Calculated properties

We ran r2SCAN meta-GGA on PdAu6Al (Amm2, No. 38) and found that its zz component of the Pd electric-field-gradient tensor in its principal axis system is -4.17 ×10²¹ V/m², its quadrupole asymmetry parameter for palladium is 0.05, its Pd NQCC (absolute value) is 66.5 MHz, its Pd NQR frequency ν_NQR (highest line) is 20.0 MHz, its zz component of the Al electric-field-gradient tensor in its principal axis system is -0.63 ×10²¹ V/m² and its quadrupole asymmetry parameter for aluminum is 0.94.
We ran r2SCAN meta-GGA on SrCuZn2Al (Imm2) and found that its Im ε_inter at ħω = 3 eV is 6.9 and its Im ε_inter at ħω = 5 eV is 4.4.
When HfNiRhIr (Pmmm, No. 47) is calculated with r2SCAN meta-GGA, the λ at the reflectance dip is 660 nm and the R at the reflectance dip is 47 %.
When C10H10N2O4 (P21/c) is calculated with r2SCAN+rVV10, the mean net atomic charge of C from Bader analysis is 0.66 e, the mean net atomic charge of H from Bader analysis is 0.05 e, the mean net atomic charge of O from Bader analysis is -1.17 e and the mean net atomic charge of N from Bader analysis is -1.20 e.
We ran r2SCAN meta-GGA on Ba2CaIn3Sn4 (P-4m2, No. 115) and found that its N(EF) including spin-orbit coupling is 0.49 per eV per atom.
When Rb2NiSnF6 (Fm-3m, No. 225) is calculated with r2SCAN+U, the size of the spin moment per nickel atom with spin-orbit interaction included is 1.73 Bohr magnetons.
When CaCo2SiB (I4mm, No. 107) is calculated with r2SCAN meta-GGA, the dNN(Co–B) is 2.00 Å, the dNN(Co–Si) is 2.20 Å and the dNN(Ca–Co) is 2.97 Å.
When Cs2Rb3IrO6 (C2/m, No. 12) is calculated with r2SCAN meta-GGA, the magnetic moment is 0.17 Bohr magnetons per atom.
When Y2SnGe (P21/m) is calculated with r2SCAN meta-GGA, the stiffness coefficient c46 is 20.2 GPa.
We ran r2SCAN meta-GGA on ZrP2O7 (P2_1/c, No. 14) and found that its zz component of the Zr electric-field-gradient tensor in its principal axis system is -1.46 ×10²¹ V/m², its quadrupole asymmetry parameter for zirconium is 0.72, its Zr NQCC (absolute value) is 6.21 MHz and its Zr NQR frequency ν_NQR (highest line) is 1.72 MHz.
We ran r2SCAN+U on Sr2CoWO6 (C2/m, No. 12) and found that its crystallographic density Dx is 6.83 g/cm³.
We ran r2SCAN meta-GGA on TiRhSi2 (Pnma, No. 62) and found that its reflectivity at 450 nm is 51 %, its reflectivity at 550 nm is 56 %, its reflectivity at 633 nm is 56 % and its reflectivity at 650 nm is 55 %.
When Zn7V3O12(SO4)(OH)3 (P6_3mc, No. 186) is calculated with r2SCAN shifted to the HSE06 gap, the optical absorption edge at 1 μm⁻¹ (direct transitions only) is 4.56 eV, the computed absorption onset energy minus bandgap is 0.22 eV, the optical absorption edge at 10 μm⁻¹ (direct transitions only) is 4.78 eV, the 589 nm absorption coefficient due to k-conserving transitions is 0.00 per μm and the ideal solar conversion efficiency of a 0.5 micron thick PV cell without phonon-assisted absorption is 0.0 %.
When Mn3Cr3Sb2O16 (Cm, No. 8) is calculated with r2SCAN+U, the computed minimum direct band gap is 0.34 eV and the computed band-gap energy (incl. SOC) is 0.09 eV.
When Ir2PtZn6 (P6/mmm, No. 191) is calculated with r2SCAN meta-GGA, the Ir 5d electron count per atom (filled states) is 8.5, the occupied Ir 5d band center relative to the Fermi level is -2.64 eV, the Pt 5d electron count per atom (filled states) is 9.3, the occupied Pt 5d band center relative to the Fermi level is -3.61 eV, the Zn 3d electron count per atom (filled states) is 10 and the occupied Zn 3d band center relative to the Fermi level is -7.77 eV.
When GaOCl (Pmmn) is calculated with r2SCAN with spin–orbit coupling, the r2SCAN band gap with spin-orbit coupling is 4.55 eV.